r²SCAN run on Mn2Cu3 (space group I4/mmm), in the unit cell of Mn2Au3 finished: average nearest-neighbor distance = 2.765 Å, average Cu-site bond length (10 nearest neighbors) = 2.820 Å